Calculated properties

## organosilica glass (SiCOH) with Si:CH3 = 3:1 (model composition Si$_{30}$C$_{10}$O$_{55}$H$_{30}$), reaction Si-O + CH3OH → Si-OCH3 + H-O of one molecule with one Si-O bond, selected typical bond: 1.64 Å, target Si coordination: 3 O and 1 C, leaving O coordination: 2 Si, bond angle at that O: 132°, reported for the reaction's final state
r2SCAN+rVV10 results
remark: the glass is a bond-switching model
separation between the Si under attack and the departing O: 3.31 Å
interatomic distance from the attacked Si center to the O of the reacting molecule: 1.64 Å
separation between the incoming molecule's O and the transferred H: 1.70 Å
O···H distance (leaving atom to transferred atom): 0.98 Å

## amorphous Zn2SiO4, reaction Si-O + HCl → Si-Cl + H-O of one molecule with one Si-O bond, at one 1.61 Å bond picked for a low transition state, with the attacked Si bonded to 4 O, and the leaving O to 1 Si and 2 Zn at angles of 100° and 163° to the bond, in the product
r2SCAN+rVV10 results
remark: a learned potential made the glass; other bonds change too; the molecule splits at another bond first
separation between the Si under attack and the departing O: 2.73 Å
interatomic distance from the attacked Si center to the Cl of the reacting molecule: 2.20 Å
separation between the incoming molecule's Cl and the transferred H: 3.48 Å
O···H distance (leaving atom to transferred atom): 0.98 Å

## compacted SiO$_{2}$ glass, reaction Si-O + H2 → Si-H + H-O of one molecule with one Si-O bond, post-reaction structure for one scissile bond (1.65 Å, chosen for a low TS), attacked Si center bound to 4 O, leaving-group O to 2 Si at 124° to the scissile bond
r2SCAN+rVV10 results
remark: the glass is a bond-switching model
separation between the Si under attack and the departing O: 2.92 Å
distance of the molecule's attacking hydrogen atom from the attacked silicon atom: 1.45 Å
distance between the attacking H of the molecule and the transferred H: 2.54 Å
O···H distance (leaving atom to transferred atom): 0.97 Å

## La$_{2}$Si$_{2}$O$_{7}$ (amorphous), reaction Si-O + HCl → Si-Cl + H-O of one molecule with one Si-O bond, FS, typical bond of 1.69 Å, Si bonded to 4 O, leaving O to 2 Si and 1 La at 90° and 135° to it
r2SCAN+rVV10 results
remark: a learned potential made the glass; other bonds change too
separation between the Si under attack and the departing O: 2.61 Å
interatomic distance from the attacked Si center to the Cl of the reacting molecule: 2.09 Å
separation between the incoming molecule's Cl and the transferred H: 2.88 Å
O···H distance (leaving atom to transferred atom): 0.99 Å